Computed values

ZrSi4C5 (P3m1), on the lattice of TiSi4C5 by r²SCAN => average nearest-neighbor distance ⟨dNN⟩ 1.880 angstrom, average Zr-site bond length (4 nearest neighbors) 2.091 angstrom
Ba2InPO6 (Fm-3m, cubic), +2.25% equibiaxial strain in (001), other strain components zero by HSE => average nearest-neighbor distance ⟨dNN⟩ 2.020 angstrom, min. Ba–1NN distance 2.828 angstrom, distance from Ba to its farthest first-shell neighbor 2.855 angstrom
SrCd2N2 (P-3m1, trigonal), keeping the SrCa2N2 lattice by r²SCAN => average nearest-neighbor distance ⟨dNN⟩ 2.497 angstrom, average Cd-site bond length (4 nearest neighbors) 2.458 angstrom
ordered Ge0.875Si0.125 (Cm, monoclinic), +4.5% shear, axes [100] and [010] by r²SCAN => average nearest-neighbor distance ⟨dNN⟩ 2.423 angstrom, min. Ge–1NN distance 2.403 angstrom, distance from Ge to its farthest first-shell neighbor 2.467 angstrom
CaZrF6 (Fm-3m, cubic), keeping the CaTiF6 lattice by HSE => average nearest-neighbor distance ⟨dNN⟩ 1.997 angstrom, average Zr-site bond length (6 nearest neighbors) 1.975 angstrom
NiSiO3 (R-3, rhombohedral), keeping the NiGeO3 lattice by r²SCAN => average nearest-neighbor distance ⟨dNN⟩ 1.872 angstrom, average Si-site bond length (6 nearest neighbors) 1.843 angstrom
15R-ZnS, +4.5% equibiaxial strain in (0001), other strain components zero by r²SCAN => average nearest-neighbor distance ⟨dNN⟩ 2.377 angstrom, min. S–1NN distance 2.374 angstrom, distance from S to its farthest first-shell neighbor 2.415 angstrom
cubic antiperovskite Mg3NSb, keeping the Mg3NBi lattice by r²SCAN => average nearest-neighbor distance ⟨dNN⟩ 2.375 angstrom, average Sb-site bond length (12 nearest neighbors) 3.102 angstrom
CdInBiTe (R3m, rhombohedral), keeping the CdInSbTe lattice by r²SCAN => average nearest-neighbor distance ⟨dNN⟩ 2.838 angstrom, average Bi-site bond length (4 nearest neighbors) 2.845 angstrom
SnPtS2TeSe (C2/m, monoclinic), under uniaxial strain of +2.4% in the [010] direction, other dimensions fixed by r²SCAN+D3(BJ) => average nearest-neighbor distance ⟨dNN⟩ 2.509 angstrom, min. S–1NN distance 2.401 angstrom, distance from S to its farthest first-shell neighbor 2.647 angstrom
InBiO4 (P2/c, monoclinic), +3% equibiaxial strain in (001), other strain components zero by r²SCAN => average nearest-neighbor distance ⟨dNN⟩ 2.116 angstrom, min. Bi–1NN distance 2.085 angstrom, distance from Bi to its farthest first-shell neighbor 2.220 angstrom
Y2ScAg3 (P4/mmm), on the lattice of Y2ScCu3 by r²SCAN => average nearest-neighbor distance ⟨dNN⟩ 2.902 angstrom, mean first-shell distance at the Ag site 3.076 angstrom